Computed values

Q: What does PBEsol give for BaTaPO2 (P4/mmm)?
A: The energy of formation is -2.0 eV per atom.

Q: What does LAK give for C1 N1 Ti4 (P2/c, monoclinic) (remark: doubtful: it includes the strain energy of another functional's geometry)?
A: The energy of formation is -1.0 eV per atom.

Q: What does PET-OMat-S (machine-learned potential) give for AgCuAl3 (P3m1)?
A: The energy of formation is -0.1 eV per atom.

Task: estimate the rSCAN result for ordered TaGa0.5Al0.5 (Pmmm, orthorhombic) (remark: doubtful: it includes the strain energy of another functional's geometry).
Answer: energy of formation -0.2 eV per atom

Task: estimate the PBE+D3 result for C5 Pb1 Si4 (R3m, rhombohedral).
Answer: energy of formation 0.3 eV per atom

Task: estimate the LDA result for ordered HgS0.25Se0.75 (P3m1, trigonal) (remark: doubtful: it includes the strain energy of another functional's geometry).
Answer: energy of formation -0.2 eV per atom

Q: What does PBE give for Mn2 O6 Sn1 Ti1 (R3, rhombohedral)?
A: The energy of formation is -1.9 eV per atom.

Q: What does PET-MAD-S 1.6 (machine-learned potential) give for ordered Ga0.75Al0.25As0.5Sb0.5 (P3m1, trigonal)?
A: The energy of formation is -0.3 eV per atom.